DFT results

crystal, space group, case, method, remark, result
amorphous In2O3, -, "O atom (bonded to 4 In; 2.74 Å from the defect) at an O vacancy with one H 3.8 Å away (charge -1; as H on metal; the missing O was bonded to 3 In; the metals nearest to the vacant site are In at 1.8 Å, In at 1.9 Å, In at 2.2 Å, In at 3.5 Å and In at 3.5 Å)", r²SCAN, "not checked against measurements; a learned potential made the glass; it may ionize in a larger cell; metals trap two of the electrons, and in HSE06 such forms are almost never as stable as charge +1; without the cell's charged background, about 0.2 eV higher per unit of positive charge; with the core hole its sign may differ", "initial-state O 1s core-level shift (CLS) from the mean O binding energy in the defect-free film 0.46 eV; ΔEB(O 1s, initial state) with respect to the same site in the defect-free cell -0.07 eV"
"SiMe3(NMe2) adsorbed on GaN(10-10), with one OH on each top Ga and one H on each top N", -, "coverage 1.01 per nm², intact", r²SCAN+rVV10, not checked against measurements, "electronic adsorption energy ΔE_ads, exothermic negative -0.81 eV"
ordered Hf0.5Zr0.5O2, P-1, "cadmium replacing zirconium, an ordered alloy", HSE06, -, "nearest-neighbour distance dNN of Cd (neighbour: O), charge +1 2.14 Å; Cd displacement from the ideal lattice site, charge state +1 0.28 Å; nearest-neighbour distance dNN of Cd (neighbour: O), charge 0 2.15 Å; Cd displacement from the ideal lattice site, charge state 0 0.23 Å; nearest-neighbour distance dNN of Cd (neighbour: O), charge -2 2.17 Å; Cd displacement from the ideal lattice site, charge state -2 0.07 Å"
"WSSe/BP bilayer (WSSe as S-W-Se from the bottom, BP uppermost) in AbA Ca stacking", -, "sites lettered from the bottom, anions in capitals, strained to a common lattice", HSE06-D3(BJ) on r²SCAN+rVV10 geometries, not checked against measurements, electrostatic potential jump from the vacuum below to the vacuum above 826.6 mV
Co(CO)* dissociation to Co* + CO* over Si-terminated CoSi2(111), -, -, rev-vdW-DF2, this method puts whole depositions too far uphill, reaction energy at infinite separation of the adsorbed species 0.49 eV
Ru, P63/mmc, "randomly placed Sb atoms on Ru sites, 12.0 per 100 lattice sites, atoms at rest, averaged over directions", LDA + Kubo-Greenwood on PBEsol geometries, -, electrical resistivity in the T → 0 limit 90.9 uOhm cm; ratio of residual resistivity ρ0 to defect content 7.6 μΩ cm per % of sites
amorphous Ga-Zn oxide (Ga:Zn = 1:1), -, "O atom (neighbours Ga at 1.91 Å (which has 4 O), Ga at 1.92 Å (4 O), Ga at 1.98 Å (4 O); 2.19 Å from the defect) at an O vacancy (charge +2; the missing O was bonded to 3 Ga; nearest metals Ga at 1.8 Å, Ga at 1.8 Å, Ga at 2.3 Å, Zn at 3.3 Å and Zn at 3.4 Å)", LAK on r²SCAN geometries, such values missed their lab check; a learned potential made the glass; includes a lasting rearrangement of the glass, ¹⁷O quadrupole coupling constant (C_Q) 5.62 MHz; EFG tensor asymmetry 0.52
NbAs, I41md, "free-standing 2.95 nm thick (001) film, 20 atomic layers, unlike faces with the top one Nb-terminated, with 8.3 F atoms/nm² adsorbed in an ordered layer on the top face, 300 K, current along the less conductive in-plane <100> axis", PBEsol on rescaled r²SCAN geometries, not checked against measurements, width-normalised Sharvin conductance GSh/W 5.83 G₀/nm; ballistic conductance per unit area 0.155 ×10¹⁵ S/m²; (G_bal/A)/(G_bal/A)_bulk 2.85; fraction of bulk conductivity at the same constant scattering time 1.87; ballistic conductance ratio G/G_clean (same crystallographic direction) 0.656
homogeneous gas reaction MoO2Br2 + HCOOH → MoO(HCOO)(OH)Br2 (addition route), -, -, transition-state theory with Eckart tunneling on PBE0-D3(BJ)//ωB97X-D3(BJ), not checked against measurements; may be far slower at low pressure, log₁₀[k∞(100 °C)/(cm³ molec⁻¹ s⁻¹)] -17.2; log₁₀[k∞(200 °C)/(cm³ molec⁻¹ s⁻¹)] -16.8; log₁₀[k∞(300 °C)/(cm³ molec⁻¹ s⁻¹)] -16.5; log₁₀[k∞(400 °C)/(cm³ molec⁻¹ s⁻¹)] -16.2
"NH2* dissociation to NH* + H* on the Ru/Si termination of CsCl-type RuSi(110), Si-precovered at 14.4 nm⁻²", -, 0.97 nm² cell, rev-vdW-DF2, -, "N-H bond length in the transition state (breaking bond) 1.44 Å; abs(ν_imag) at the TS, rigid slab 1193 cm-1; total net Bader charge of the adsorbed species in the TS geometry -1.33 e; ZPE correction to Ea,fwd -0.13 eV"
SiMe3(OH) adsorbed on bare monoclinic HfO2(-111), -, "coverage 0.76 per nm², intact", r²SCAN+rVV10, "not checked against measurements; at best metastable, as a reacted form is lower in r2SCAN+rVV10", "electronic adsorption energy ΔE_ads, exothermic negative -1.64 eV"
beta-Ga2O3, C2/m, "In on Ga's site next to a vacancy of Ga, charge -2, spin 1/2, on the Ga site with 4 O at a mean 1.84 Å and the Ga site with 6 O at a mean 2.00 Å, about Cs symmetry, nucleus: O with 4 Ga at 1.87 to 2.10 Å, 2.72 Å from the atom with the most spin, mean of 2 alike", PBEsol on HSE06 geometries, -, isotropic hyperfine interaction with the oxygen-17 nucleus -1.89 MHz; electron–nuclear dipolar coupling constant T for ¹⁷O (A∥ = A_iso + 2T) -7.59 MHz; CQ(¹⁷O) -2.18 MHz; spin-up minus spin-down electron count in the atom's Voronoi cell 0.044 electrons
MgO, Fm-3m, "Nb on Mg's site, net spin 2 μB at charge +1 and 3 μB at charge 0", DD-r²SCAN, such values missed their lab check, photoluminescence linewidth at 0 K for recombination of a conduction-band electron with the defect in charge state +1 0.78 eV
Mn at the Σ13 symmetric tilt grain boundary of bcc Mo with boundary plane (431) and tilt axis [-111], -, "substituting for Mo 1.7 Å from the boundary plane, one solute atom per 1.01 nm²", r²SCAN, this method missed its lab check, segregation energy relative to a substitutional site in bulk Mo (negative = favorable segregation) -0.04 eV
Al3Hf, I4/mmm, "free-standing 2.96 nm thick (101) film, D022 structure, 33 atomic layers, both faces Al-terminated and cut 0.90 Å above the next Al layer", PBEsol + non-self-consistent spin-orbit coupling on rescaled r²SCAN geometries, partly reconstructed from the ideal cut, Fermi-level DOS per atom 0.296 states/(eV atom)
Bi at the Σ5 (001) twist grain boundary in fcc Cu, -, one solute atom per 0.64 nm², PBEsol, only its sign in r2SCAN was checked against measurements, "Rice-Wang change in cleavage work per impurity atom (negative when embrittling), impurity at its minimum-energy site on either cleaved surface -1.69 eV"
Cu at the coincidence interface of Ir(111) with N-terminated wurtzite AlN(000-1), -, "one solute atom per 0.77 nm², matched at 4:3 surface cells, rotated by 30°, AlN strained by 1% and 1%", r²SCAN, "not checked against measurements; an idealized interface, with no sites tried inside the AlN", "ΔE_seg for the most stable segregation site, bulk Ir substitutional reference (negative = attractive) -0.55 eV"
W(110)/a-Al2O3/W(110) stack with 6.2 extra O atoms per nm², -, O atom (bonded to 3 Al at 1.78 to 1.92 Å; 2.5 Å from the defect's centre; 3.7 Å into the amorphous Al2O3 from the electrode's outer plane) at an O vacancy (1.4 Å outside the electrode's outer plane) in a stack, r²SCAN ΔSCF, "atoms' shifts narrowly missed their lab check; one small model of the interface; the stack has a lower, rebuilt form; the shift's zero is unsure by a few tenths of an eV", O 1s binding energy shift with respect to the average in defect-free amorphous Al2O3 at 3–5.5 Å from the metal -0.05 eV
a-GeO2, -, "one H2O molecule, at one cell's bottleneck, centred 2.43 Å from the nearest atom of the undisturbed glass, closest contact H to O 1.84 Å", PBE0-D3(BJ) on r²SCAN+rVV10 geometries, not checked against measurements; a learned potential made the glass; the gas only turns or shifts at the saddle; a lower path may be missing, "gas permeation barrier, taken as the maximum insertion energy along the easiest path through the glass with respect to the free gas 0.15 eV; overall diffusion barrier along the optimal minimum-energy path (MEP) through the glass, referenced to the lowest-energy site 0.68 eV"
amorphous In-Ga-Zn-O (In:Ga:Zn = 1:4:1), -, "Ga atom (bonded to 4 O; 3.65 Å from the defect) at an O vacancy holding two H (charge +2; as one H on metal and a hydroxyl; the missing O was bonded to 1 In, 1 Ga and 1 Zn; nearest metals Ga at 2.1 Å, Zn at 2.2 Å, In at 2.7 Å, Ga at 2.8 Å and Zn at 3.1 Å)", r²SCAN, such values missed their lab check; a learned potential made the glass, ⁷¹Ga quadrupole coupling C_Q (eQV_zz/h) -11.1 MHz; EFG tensor asymmetry 0.78
amorphous In-Ga-Zn-O (In:Ga:Zn = 1:1:2), -, "16 O atoms (those within 4 Å of the defect) at an O vacancy with one H 2.1 Å away (charge -1; as H on metal; the missing O was bonded to 2 Ga and 1 Zn; the metals nearest to the vacant site are Ga at 1.4 Å, Ga at 1.4 Å, Zn at 2.1 Å, In at 3.1 Å and Zn at 3.1 Å)", r²SCAN, "not checked against measurements; a learned potential made the glass; metals trap two of the electrons, and in HSE06 such forms are almost never as stable as charge +1; without the cell's charged background, about 0.2 eV higher per unit of positive charge", average initial-state O 1s core-level binding energy shift relative to the same atoms in the defect-free structure -0.09 eV
bare Pd(111), -, "ordered monolayer of the carboxylic acid C5H10O2 (R-COOH → RCOO* + ½ H2, R = butyl), 5.09 molecules per nm², 1 per cell", rev-vdW-DF2, this kind of calculation missed its lab check; r2SCAN+rVV10's magnetism here may be an artefact, "monolayer thickness (top atom of the uncoated surface to top atom of the molecules, excluding H) 7.1 Å"
gas-phase reaction Ru(cyclo[CHCHCHCHN])(EtCp) + Si(NH2)4 → Ru(cyclo[CHCHCHCHN])(NHSi(NH2)3) + EtCpH, -, second reactant: a molecular model of an amino group; surface modeled: silicon nitride; EtCpH: 1-ethylcyclopentadiene, ωB97M-V//ωB97X-D3(BJ), "not checked against measurements; the new group bends back onto the metal, which a surface may not allow", "enthalpy of reaction at 298 K 200.4 kJ mol⁻¹; ΔrG(100 °C, 1 bar) 190.1 kJ mol⁻¹; ΔrG(200 °C, 1 bar) 188.0 kJ mol⁻¹; ΔrG(300 °C, 1 bar) 186.1 kJ mol⁻¹; ΔrG(400 °C, 1 bar) 184.3 kJ mol⁻¹"
amorphous In-Ga-Zn-O (In:Ga:Zn = 4:1:1), -, "O atom (of a hydroxyl; neighbours In at 2.16 Å (which has 6 O), In at 2.23 Å (5 O), In at 2.51 Å (6 O); H at 0.988 Å; 0.99 Å from the defect) at interstitial H (charge +1; as a hydroxyl; nearest metals Ga at 2.6 Å, In at 2.6 Å, In at 2.8 Å, In at 3.0 Å and In at 3.3 Å), 1 eV broadening, energy scale calibrated to ZnO's measured peak", LAK with a full core hole on r²SCAN geometries, such values missed their lab check; a learned potential made the glass; the structure isn't a minimum in HSE06; includes a lasting rearrangement of the glass, "O K-edge XANES onset energy at σ = 0.25 Mb 533.15 eV; E_centroid (O K-edge XAS, 528–548 eV) 539.23 eV; O K-edge XAS peak position (1st of 3 peaks) 534.9 eV; O K-edge XAS peak position (peak 2 of 3) 539.4 eV; energy of the 3rd of 3 peaks in the O K-edge XAS spectrum 546.6 eV"
4H-SiC, -, "tellurium replacing carbon, 4H polytype, quasi-cubic (k) C site, neutral", HSE06 (partly with r²SCAN force constants) + T-matrix, "not checked against measurements; from a small supercell, whose images affect the defect strongly", "frequency of the lowest phonon-scattering resonance, sharp or broad, determined from scattering phase shifts 3.9 THz"
"aqueous cleavage of the Si-Ge bond of Si(OH)-Ge at a corner of a ten-atom cage cut from silicon and capped with H, as on a (111) face, with Si elsewhere (a cluster model of SiGe) by HF", -, "3 further explicit waters, etchant at 1 mol/L, associative path", LC-ωPBE-D3(BJ)/SMD//B3LYP-D4, "this method missed its lab check; in ωB97M-V/SMD it lies below a neighboring minimum, so is no barrier from that side", "ΔG(TS3, H transfer) vs. separated reactants at 25 °C 69.0 kJ mol⁻¹"
[CuF(H2O)5]²⁺/[CuF(H2O)5]⁺ couple in aqueous solution, -, -, r²SCAN-D4/SMD//B3LYP-D4 with 12 explicit outer waters, the method's mean absolute error on like measurements is 0.30 V; a species often fell apart among outer waters, standard-state reduction potential referenced to SHE 1.82 V
Pd on Ta's site in amorphous TaB2, -, mean over sites, r²SCAN, not checked against measurements; a learned potential made the glass; sites were chosen for an easy hop of the host's atom, ΔE‡ for the hop into a neighboring Ta vacancy 0.50 eV
"Pca2₁ Hf0.25Zr0.75O2 with 3.12% Ba on cation sites, compensated by vacancies on 1.56% of O sites", -, "stress-free, one quasi-random Zr24Hf7BaO63 cell", PBEsol, -, "mean static dielectric constant at fixed strain 25.7; long-axis (a) static dielectric constant, strain-clamped 22.5; ε22^S (static) 27.4; εcc(0) at fixed strain, c being the polar axis 27.2"
Al(CH3CH(CH2)CH3) adsorbed on Al-terminated NiAl(100), -, -, optB88-vdW//rev-vdW-DF2, the same calculation in rev-vdW-DF2 missed its lab check, "formation energy relative to Al(s), CH4(g) and H2(g) 1.06 eV"
amorphous In-Ga-Zn-O (In:Ga:Zn = 1:3:6), -, "Ga atom (with a share of the trapped electrons; neighbours O at 1.88, 1.90 and 1.90 Å; nearest metal Ga at 2.39 Å; 1.27 Å from the defect) at an O vacancy with one H 3.7 Å away (charge -1; as H on metal; the missing O was bonded to 1 Ga and 3 Zn; the metals nearest to the vacant site are Ga at 1.3 Å, Ga at 1.7 Å, Zn at 2.3 Å, Zn at 3.3 Å and Zn at 3.4 Å)", HSE06 on r²SCAN geometries, "such values missed their lab check; a learned potential made the glass; metals trap two of the electrons, and in HSE06 such forms are almost never as stable as charge +1", ⁷¹Ga quadrupole coupling C_Q (eQV_zz/h) -20.4 MHz; EFG tensor asymmetry 0.52
N vacancy near the interface of SiO2 on Si3N4 (model 2), -, 0.0 Å into the amorphous Si3N4 from interface 1, HISS, one site in one model; the same calculation in HSE06 missed its lab check, "Et − Ev (0/-1), a-Si3N4 3.41 eV"